Computed values

We ran PBEsol+D3(BJ) on a (110) slab of HgTl (≈11-Å-thick layer) and found that its work function is 3.90 eV.
We ran HISS on a (10-10) film of LaScPd2Ga2 (about 12 Å thick, with Al for the outermost Ga) and found that its work function is 4.40 eV.
We ran MS0 on the (001) surface of Tl<sub>2</sub>WCl<sub>4</sub>Br<sub>2</sub> (C2/m) (11.4 Å thick film) and found that its work function is 4.51 eV.
We ran AM05 on the (110) surface of Ti2TaZn (P4/mmm) (4.5 Å film) and found that its work function is 3.75 eV.
When the (10-10) surface of BaPt2CuGa4 (R-3m) (4.9 Å film) is calculated with HSE06 hybrid DFT, the work function is 3.79 eV.
When the (0001) surface of plutonium(III) chloride (P6<sub>3</sub>/m) (6.2 Å thick film) is calculated with MVS (remark: doubtful), the work function is 4.65 eV.
We ran HSE06 hybrid DFT on the (10-11) surface of Co<sub>2</sub>Sb<sub>3</sub> (R-3c) (10.5 Å thick film) and found that its work function is 4.66 eV.
We ran rVV10 on an ultrathin sheet of Ti<sub>3</sub>Se<sub>2</sub> (I4/mmm) (2 monolayers) and found that its work function is 4.42 eV.
We ran rVV10 on the (001) surface of uranium dibismuthide (P4/nmm) (8.8 Å thick film) (remark: not the ground state) and found that its work function is 4.47 eV.
When a (100) slab of CaMg<sub>2</sub>Cu<sub>4</sub> (film thickness ~13 Å, plane indexed on the ordered lattice, Ag replacing the outermost Cu atoms) is calculated with DFT (PBEsol), the work function is 3.99 eV.
When the (110) surface of CrNi<sub>4</sub> (I4/m) (11.7 Å thick film) is calculated with mBEEF, the work function is 4.51 eV.
When the (11-20) surface of Ni<sub>2</sub>AgCuAl<sub>6</sub> (P3m1) (6.2 Å thick film) is calculated with HSE06 hybrid DFT, the work function is 4.61 eV.